DFT results

With HSE06 on r²SCAN geometries, we obtain for a Zn atom (bonded to 4 O at 1.88 to 2.02 Å) in amorphous InZnO_x (In/Zn = 1/3) (quenched structure 6, no defects) (remark: such values missed their lab check; a learned potential made the glass) a ⁶⁷Zn quadrupolar coupling constant C_Q of 26.3 MHz.
With PBEsol on HSE06 geometries, we obtain for Si_Hf–V_O in hafnium oxide (Pca2₁, orthorhombic) (charge -1, spin 1/2, on the O site with 3 Hf at a mean 2.10 Å, about C1 symmetry, nucleus: Hf with 7 O at 2.07 to 2.26 Å, 3.15 Å from the atom with the most spin) (remark: the electron may be partly the host's own; the isotropic part lacks core polarization) an isotropic component of the ¹⁷⁷Hf hyperfine tensor of 1.93 MHz and a ¹⁷⁷Hf anisotropic hyperfine parameter b (A∥ = a + 2b) of 2.60 MHz.
With DD-RSH-CAM, we obtain for the Nb_Y defect in YAl₃N₄ (Cm, monoclinic) (atomically ordered alloy) (remark: less sure for a partly filled d or f shell) a charge-state transition level (+1/+2) referenced to the VBM of 3.02 eV, a charge-state transition level (+1/+2) under the CBM of 1.24 eV, a charge-state transition level (0/+1) referenced to the VBM of 3.58 eV and a charge-state transition level (0/+1) under the CBM of 0.67 eV.
Calculations on the etch step (*Ge)(*GeH)2Ge(NH2) + HCl(g) → (*Ge)(*GeH)GeCl(NH2) + *GeH2 (HCl breaking the Ge-Ge chain bond) on Ge(110), with one H on each top Ge atom (1.36 nm² cell) with r²SCAN+rVV10 yield a newly formed Ge–Cl bond distance in the product state of 2.24 Å and a newly formed Ge–H bond distance in the product state of 1.54 Å.
Calculations on HCOO on Ir(111) in the presence of preadsorbed acac (1.9 ligands/nm²) (1.61 nm² cell, acac: acetylacetonate) with optB88-vdW//rev-vdW-DF2 (remark: the same calculation in rev-vdW-DF2 missed its lab check on clean surfaces; the clean surface's cell may differ in width) yield a change in adsorption energy relative to the clean surface (positive = weaker binding) of -0.12 eV.
With ωB97M-V//ωB97X-D3(BJ), we obtain for gaseous P(SMe)2 (name: bis(methanethiolato)phosphorus) (remark: not checked against measurements) an adiabatic electron affinity (AEA) of 1.71 eV.
Calculations on a free-standing (001) nanofilm (thickness 1.14 nm) of tantalum phosphide (I4₁md, tetragonal) (8 atomic layers thick, inequivalent surfaces, Ta-terminated top covered by an ordered fluorine overlayer at 9 atoms nm⁻²) with RPBE on rescaled r²SCAN geometries yield an electronic density of states D(EF) per atom of the conducting material of 0.347 states/(eV atom).
With PBEsol, we obtain for the band of the C-C stretch of CH3 bonded to C (2 modes per cell) at the reacting site before the step ZnEt* → Zn* + Et* (earlier: ZnEt2 dissociates at its bond to Et) on bare Ru(0001) (1.0 nm² cell) (remark: not checked against measurements) a surface-normal component of the infrared intensity per cell of 1.9 km/mol.